* GaPtCa2 [P21/m]: r2SCAN log moment slope with log volume 0.63, hydrostatic bulk modulus 49.1 GPa